Calculated properties

When the reaction [C2H3O2]* + MoCl5 → Cl* + [C2H3O2]MoCl4* at a full inhibitor layer of acetic acid (bound by AcOH + OH* → C2H3O2* + H2O; 5.4 per nm²) on amorphous Al2O3 surface bearing 7.2 OH groups per nm² (cell footprint 1.11 nm²) is calculated with HSE06-D3(BJ)//r2SCAN+rVV10 (remark: not checked against measurements; an unconfirmed saddle; one patch of a glass that a learned potential made; other bonds change too; the reference layer relaxed to a lower form; the slab has a lower form), the ΔE_TS (vs. separated reactants) is 1.04 eV and the activation barrier from the adsorbed state is 2.26 eV.
We ran PBE0-D3(BJ) on r2SCAN+rVV10 geometries on the reaction Hf-N + H2O → Hf-OH + H-N of one molecule with one Hf-N bond in amorphous Hf2Si2O5N2 network (one representative reaction site, 2.12 Å bond, target Hf linked to 3 O and 2 N, leaving-group N linked to 1 Si and 2 Hf at 99° and 135° to that bond) (remark: barely checked against measurements; a learned potential made the glass; probably about 0.2 eV too low, to judge by coupled cluster on molecules; the search is unsure in glasses with a metal; the attacked bond doesn't fully break) and found that its energy of the transition state with respect to the separated reactants (free molecule and glass) is 0.75 eV and its barrier height from the molecule's lowest-energy configuration adjacent to the bond is 0.47 eV.